compound, space group, theory, enthalpy of formation [eV atom⁻¹]
CaMgCu2As2, R-3m, DFT (r2SCAN), -0.7
GeIrO3, Pm, DFT (r2SCAN), -1.3
Ba2SrAl2N4, Pna2_1, DFT (r2SCAN), -1.1
SbAs (antimony arsenide), Pnma, r2SCAN+rVV10, 0.0
NiInGe, Cmce, DFT (r2SCAN), -0.2
CsInO2, R-3m, DFT (r2SCAN), -1.6
KCdOF, P6_3mc, r2SCAN+rVV10, -1.9
Li7O3, P-3m1, DFT (r2SCAN), -1.8